Simulation summary

MS-PBEl run on FeNi2Ga in P4/mmm finished: density of states within about 0.2 eV of the Fermi level = 0.515 states/eV per atom, mean Fermi velocity = 2.771 10⁵ m/s, spin polarisation near the Fermi level = -41.49 %, largest spin moment on one atom = 2.626 μB
WC run on TiMnO4 in P2_1/c, No. 14, under biaxial strain of +2% in the (001) plane finished: net magnetic moment = 0.00 μB/atom
PET-OMAD-S (machine-learned potential) run on La4ZnAg2Ga in R3m, No. 160, R3m atomic arrangement with 25% mixed pairs finished: formation energy = -0.43 eV/atom
r²SCAN run on NaLiRaSnS4 in I-4, No. 82 finished: formation energy = -1.42 eV/atom
GGA-PBEsol run on Ru3NiGa2 in P-3m1, No. 164 finished: volume = 12.9 Å³/atom
r2SCAN-L run on ZnCdAs8 in P-1, No. 2 finished: density of states within about 0.2 eV of the Fermi level = 0.058 states/eV per atom
AM05 run on Co3GeSi in Cmcm, -0.8% biaxial strain in the (001) plane finished: net magnetic moment = 0.25 μB/atom
HSE run on NaScAs2O7 in C2, +2% biaxial strain in the (001) plane finished: longest distance from As to its first shell of neighbours = 1.764 Å, strain normal to the (001) plane = -1.928 %
HSE run on Ta5VCo10 in Immm, No. 71, under biaxial strain of +1.5% in the (001) plane finished: density of states within about 0.4 eV of the Fermi level = 0.344 states/eV per atom, spin polarisation near the Fermi level = 28.84 %, largest spin moment on one atom = 1.467 μB
AM05 run on MgGe2Sn2O5 in Cm (remark: doubtful: the cell's symmetry or starting geometry may have kept it from a lower structure) finished: hole mass (harmonic mean over directions) = 1.518 m_e
r2SCAN+rVV10 run on PbHgTe2 in P4/mmm, No. 123 finished: density of states within about 0.2 eV of the Fermi level = 0.501 states/eV per atom
r2SCAN+D3(BJ) run on NbSe2 in P6_3mc, No. 186, -0.5% strain applied along the [11-20] axis finished: density of states within about 0.4 eV of the Fermi level = 0.719 states/eV per atom, energy relative to the unstrained cell = 0.264 meV/atom, uniaxial stress, positive in tension = -0.664 GPa
PBEsol+U run on LiScO2 in R-3m finished: lowest optical phonon at the zone centre (negative if imaginary) = -131.2 cm⁻¹, mean electronic relative permittivity = 3.755, long-wavelength refractive index (mean over directions) = 1.938, birefringence (extraordinary less ordinary index) = -0.295
MACE-MPA-0 (machine-learned potential) run on RuPt8 in I4/mmm, No. 139 finished: lowest optical phonon at the zone centre (negative if imaginary) = 85.44 cm⁻¹
GGA-PBEsol run on Sc4SiGeSe2 in P2/m, No. 10 finished: volume = 19.9 Å³/atom
PET-OMat-S (machine-learned potential) run on BaSrRhGe in R3m finished: formation energy = -0.50 eV/atom